cubic ordered AlAs<sub>0.25</sub>P<sub>0.75</sub> in P-43m was studied in DFT (PBEsol), where its bulk modulus equals 83 GPa.
A neutral H interstitial defect (H<sub>i</sub>) in monoclinic ordered MoS<sub>1.25</sub>Se<sub>0.75</sub> in Pm (24-atom supercell, referenced to the pure elements) was studied in vdW-DF-cx (remark: doubtful: it includes the strain energy of another functional's geometry), where its formation energy equals 1.27 eV.
A neutral Sn vacancy (VSn) (site 1 of 2) in rhombohedral CdZnSn<sub>2</sub>O<sub>6</sub> (cadmium zinc tin oxide) in R3 (supercell of 40 atoms) was studied in RPBE, where its net spin moment of the cell equals 4 μB and its largest spin moment on one atom equals 0.525 μB.
Within PET-OMat-S (machine-learned potential), substitutional Sb on the Mo site (SbMo) in hexagonal TiMoTe<sub>4</sub> (titanium molybdenum telluride) in P-6m2 (substitution level 1/4) (remark: doubtful: it includes the strain energy of another functional's geometry) is found to have a substitution energy of 2.40 eV.
GaAlAs2 in Cm was studied in HSE06@PBE, where its calculated widest gap near the Fermi level equals 1.609 eV and its calculated gap between filled and empty levels equals 1.609 eV.
A sheet of HfSn3S8 in P-3m1 (2 layers) was studied in rVV10, where its electron affinity equals 6.06 eV.
orthorhombic Ti-Cu-Al compound TiCu<sub>6</sub>Al in Pmm2 was studied in DFT (PBEsol), where its density of states within about 0.4 eV of the Fermi level equals 0.461 states/eV per atom.
When GaAs (F-43m) is measured, the ionisation energy is 5.56 eV. Within HSE06@PBE, wurtzite GaAs(10-10) surface (thickness t = 13.8 Å) is found to have an ionization potential of 5.21 eV.